First-principles data

formula, space group, case, method, result
BiInO2Te, "I4mm, tetragonal", same cell size and shape as BiInO2Se, LDA, D(E) averaged from about 0.2 eV below to about 0.2 eV above EF 0.178 states/eV per atom
AgCuS2, "P21/c, monoclinic", +1.2% biaxial strain parallel to (001), PBE, D(E) averaged from about 0.2 eV below to about 0.2 eV above EF 0.396 states/eV per atom; E(ε) − E(0) 1.189 meV per atom; mean in-plane normal stress in the tension-positive convention 0.852 GPa
CoNiI4, C2/m, "+3% biaxial strain in the (100) plane, other dimensions held", vdW-DF-C09, D(E) averaged from about 0.2 eV below to about 0.2 eV above EF 0.945 states/eV per atom; spin polarisation near the Fermi level 24.09 %; highest spin magnetic moment among all atomic sites 1.171 μ_B
La3AlC, Pm-3m, -, PBE, D(E) averaged from about 0.2 eV below to about 0.2 eV above EF 0.790 states/eV per atom